Simulation summary

Q: What does r2SCAN+rVV10 give for BaAg₂SnSe₃S (space group P1)?
A: The rms displacement along one axis at 298 K (Ag) is 0.178 Å, the rms displacement along one axis at 298 K (Ba) is 0.123 Å, the rms displacement along one axis at 298 K (Sn) is 0.110 Å, the rms displacement along one axis at 298 K (Se) is 0.122 Å and the rms displacement along one axis at 298 K (S) is 0.123 Å.